With r2SCAN meta-GGA, we obtain for interstitial Li (Liᵢ) in ordered Ga₀.₇₅Al₀.₂₅P [P-43m] (ordered alloy) a Bader charge on Li for defect charge state q = +1 of 0.86 e. With r2SCAN+rVV10, we obtain for a Li atom occupying a Hf lattice site (LiHf) in 1T-hafnium disulfide a Bader charge on Li for defect charge state q = +1 of 0.87 e, a Bader charge on Li for defect charge state q = -1 of 0.88 e and a Bader charge on Li for defect charge state q = -3 of 0.89 e. Calculations on interstitial Li (Liᵢ) in zinc-blende ZnS [F-43m] with r2SCAN meta-GGA yield a Bader charge on Li for defect charge state q = +1 of 0.87 e. With r2SCAN+rVV10, we obtain for a top Li atom (originally bonded to 5 F) carrying 1 NH2 (the surface has 1 F fewer) on LiF(100) (1.18 nm² cell) a Bader charge of the Li atom of 0.91 e, a total Bader charge of the ligands of -0.87 e, a displacement of the Li atom away from the surface of 0.02 Å, a shortest bond distance from the Li atom to the surface of 1.95 Å and a number of bonds anchoring the lithium atom to the surface that remain of 4.